Calculated properties

NiAs-type MgTe (P63/mmc), compare: structure by LDA against the same structure relaxed again => LDA energy relative to the lower-energy structure reported for its trial -17 meV per atom